## AlAs (aluminum arsenide), Si on the Al site adjacent to an Al vacancy (Si_Al–V_Al), most stable geometry for each charge state
HSE06 results
remark: the spin is unsure; it may have changed its form; not checked against measurements
defect level (0/-1) above Ev with -2% biaxial strain in the (001) plane, in the energetically preferred orientation: 0.713 eV